orthorhombic Cr5Si (No. 65) (at p = 5 GPa) was studied in MACE-MPA-0 (machine-learned potential), where its V/N equals 11.2 Å³/atom. Zr2Si (I4/mcm) was studied in r²SCAN, where its enthalpy of formation equals -0.84 eV atom⁻¹. When it is measured, the formation enthalpy is -50 kcal/mol (CuAl2 type, 298 K). Within MS-PBEl, monoclinic NbSn2S6 (No. 12) is found to have a D(E) averaged from about 0.2 eV below to about 0.2 eV above EF of 0.205 states/eV per atom. TaTi2Si2C5 (P3m1) was studied in GGA-PBEsol, where its computed Eg equals 0.00 eV. ReIr8 (I4/mmm) was studied in PET-OMat-S (machine-learned potential) (remark: without LO-TO splitting), where its ω_max(Γ) equals 196 cm⁻¹. Within GGA-PBEsol, tetragonal ZrNi4S4 (No. 121) is found to have a lowest zone-centre optic mode frequency (negative when imaginary) of 75.31 cm⁻¹. Within HSE, orthorhombic MnFe4Pt3Pd4 (No. 47) (lattice parameters set to MnFe4Pt3Ni4 values) is found to have a magnetic moment of 1.70 μB per atom. Within r2SCAN+D3(BJ), tetragonal TeO2H2 (No. 123) (lattice parameters set to TeO2F2 values) is found to have an optical transition energy (median) of 9.878 eV. Within GGA-PBEsol, tetragonal ordered Sn0.5Si0.5P (No. 122) is found to have an enthalpy of formation of 0.01 eV atom⁻¹. orthorhombic ordered Mg0.75Zn0.25S0.25Te0.25Se0.5 (No. 38) was studied in GGA-PBEsol, where its bulk modulus equals 48 GPa. A two-dimensional (2D) nanosheet of ZrSnSe4 (biaxial in-plane strain ε = -0.5%) was studied in LDA (remark: doubtful), where its E_vac − EF equals 6.14 eV. orthorhombic ordered CaMgSi0.5Ge0.5 (No. 31) was studied in HSE, where its V/N equals 23.0 Å³/atom. C6H8Al2O4 (P-1) (+1% uniaxial strain along [001]) was studied in rVV10, where its lattice constant a equals 4.976 Å, its unit-cell edge length b equals 5.064 Å, its c-axis lattice parameter equals 8.326 Å, its crystallographic density Dx equals 1.671 g/cc, its average distance from each atom to its closest neighbor equals 1.156 Å and its distance from hydrogen to the closest atom in its first coordination shell equals 0.980 Å. CdBi2S4 (R-3m) (-0.75% uniaxial strain along [1-100]) was studied in PBEsol+D3(BJ), where its V/N equals 22.7 Å³/atom. Within HSE, Cd4Mn6TeS3Se6 (Pm) is found to have a magnetic moment of 1.50 μB per atom. Within HSE, cubic Na3TeF (No. 221) (+0.5% isotropic strain within the (001) plane) is found to have a crystallographic density Dx of 3.443 g/cc, an average distance from each atom to its closest neighbor of 2.543 Å, a distance from sodium to the closest atom in its first coordination shell of 2.339 Å, a d_max from Na to its first coordination shell of 2.357 Å and a (001) out-of-plane strain of -0.275 %. Within SevenNet-0 (machine-learned potential), cubic TiRhCoPb (No. 216) (remark: not the ground state) is found to have a bulk modulus of 160 GPa. Within HSE, orthorhombic YTaBi2O8 (No. 35) is found to have a computed Eg of 0.95 eV. Mg6S5Te (C2) was studied in GGA-PBEsol, where its V/N equals 24.1 Å³/atom. Within r²SCAN, MgTiS3 (C2/c) (remark: doubtful) is found to have an electron band mass of 2.05 m_0. Within EAM (force field), monoclinic Fe2Co2Pd5Au3 (No. 8) is found to have a modulus of rigidity (Hill average) of 52.03 GPa, an E_VRH of 142.7 GPa, a νH of 0.371, an aggregate compressional wave velocity VP of 4.391 km s⁻¹, a vt (polycrystal) of 1.988 km s⁻¹ and a Debye temperature from elastic constants of 275.5 K. hexagonal WRe2S6 (No. 187) was studied in rev-vdW-DF2, where its V/N equals 18.0 Å³/atom. cubic CrCu2Pd (No. 225) was studied in LDA (remark: not the ground state), where its D(E) averaged from about 0.2 eV below to about 0.2 eV above EF equals 1.162 states/eV per atom, its mean carrier speed at the Fermi energy equals 2.394 10⁵ m/s, its spin polarisation of the electronic states near the Fermi level equals 49.12 % and its maximum site-projected spin moment equals 2.898 Bohr magnetons. GaB2N2As (Fmm2) was studied in r2SCAN+rVV10, where its V/N equals 12.3 Å³/atom.